Calculated properties

[r2SCAN+rVV10] MgSnI4 (C2/m): hole effective mass mh* at 14° from the (001) normal = 0.37 m_0, hole effective mass along the b axis = 1.0 m_0, mh* (14° from a) = 1.1 m_0
[DFT-r2SCAN] Pt3PdTl2S6 (P-3m1): m* of holes parallel to the (001) plane = 0.64 m_0, hole effective mass along [001] = 0.27 m_0
[r2SCAN+rVV10] IrInSe3 (C2/m): hole effective mass along the b axis = 0.52 m_0, effective mass of holes at an angle of 15° to [101] = 0.54 m_0, effective mass of holes at an angle of 13° to [10−1] = 1.5 m_0
[r2SCAN+U] Ca2NiPaO6 (C2/m): effective mass of holes at 10° to the bc-plane normal = 0.87 m_0, hole effective mass along the b axis = 4.3 m_0, mh* (10° from c) = 6.9 m_0
[DFT-r2SCAN] SrSiB2O6 (R-3): m* of holes parallel to the (001) plane = 2.3 m_0, hole effective mass along [001] = 6.9 m_0
[DFT-r2SCAN] ZrCrCuS4 (P2): mh* (11° from a) = 0.65 m_0, hole effective mass mh* at 11° from the (001) normal = 2.2 m_0, hole effective mass along the b axis = 2.4 m_0
[r2SCAN+rVV10] C15H9BrN2O3S (P-1): mh* (5° from a) = 3.3 m_0, mh* (12° from b*) = 8.5 m_0
[r2SCAN+U+rVV10] VBr2·2H2O (C2/m): hole effective mass along the b axis = 26 m_0, mh* (4° from a) = 42 m_0
[DFT-r2SCAN] alpha-gadolinium molybdate: effective mass of holes at 11° to the bc-plane normal = 6.7 m_0, mh* (11° from c) = 10 m_0, hole effective mass along the b axis = 17 m_0
[r2SCAN+rVV10] C28H16Cd2N4O8 (P-1): effective mass of holes at an angle of 19° to [1−10] = 2.6 m_0, effective mass of holes at an angle of 7° to [110] = 33 m_0
[r2SCAN+rVV10] bismuth trisulfide (C2/m): mh* (4° from a) = 1.2 m_0, hole effective mass along the b axis = 1.6 m_0, hole effective mass mh* at 4° from the (001) normal = 1.6 m_0
[DFT-r2SCAN] PdCuRb2F6 (I4/mmm): m* of holes parallel to the (001) plane = 3.0 m_0, hole effective mass along [001] = 0.74 m_0